crystal	symmetry	system	theory	remark	result	observed
GeSi2C2Sn	P3m1	(11-20)-oriented surface, 3.5 Å slab	DFT-PBE	-	electron affinity 4.07 eV	-
PbSi9	R3m	(11-20) surface, 5.9 Å film	DFT (LDA)	doubtful: it includes the strain energy of another functional's geometry	surface energy 1.11 J/m²	-
tin silicide SnSi5	P3m1	neutral silicon monovacancy (site 5 of 5), tin-rich, 24 atoms/cell	SCAN	doubtful: it includes the strain energy of another functional's geometry	formation energy 3.71 eV	-
lanthanum thorium iridium boride LaThIr6B4	P6/mmm	-	rSCAN	doubtful: it includes the strain energy of another functional's geometry	formation energy -0.73 eV per atom	-
sodium titanium oxide NaTiO2	R3m	-	DFT-PBEsol	-	density of states within about 0.4 eV of the Fermi level 0.458 states/eV per atom	-
cerussite (lead(II) carbonate)	-	(001)-oriented surface, 8.6 Å slab	HSE06@PBE	-	electron affinity 2.34 eV	-
hexagonal dipalladium silicide	-	-	AM05	-	formation energy -0.79 eV per atom	formation enthalpy = -240 kJ/mol (298 K)
CdI2-type platinic oxide	-	2D sheet, 1L	DFT (LDA)	doubtful	hole mass (harmonic mean over directions) 2.773 m_e	-